Simulation summary

Q: What does HSE give for Pb4SSe3 (P4/mmm)?
A: The calculated energy band gap is 0.61 eV.

Q: What does GW (G₀W₀@PBE) give for zinc blende gallium nitride (+2.4% axial strain along [001] at fixed cross-section)?
A: The calculated energy band gap is 2.17 eV.
Experiment gives unstrained GaN (zincblende, F-43m) a band gap of 3.3 eV (0 K, direct).